DFT results

r²SCAN-D4/SMD//B3LYP-D4 gives Si–C bond cleavage by aqueous OH⁻ in the low-k organosilicate cluster model SiF3-CH3 (explicit solvation by 3 further H2O, 1 mol dm⁻³ etchant, by an associative mechanism) (remark: this method missed its lab check) a ΔG of the reactant complex vs. separated reactants (25 °C) of 29.0 kJ/mol, a free energy of TS1 (Si–O formation with H transfer) relative to the isolated reactants at 25 °C of 35.5 kJ/mol, a ΔG(separated reactants → intermediate adduct) at 25 °C of -41.5 kJ/mol, a Gibbs energy of the second transition state relative to the separated reactants (Si-O forms, Si-C breaks and H transfer, 25 °C) of 83.7 kJ/mol and a G_rel of the product complex (25 °C, reference: infinitely separated reactants) of -146.3 kJ/mol.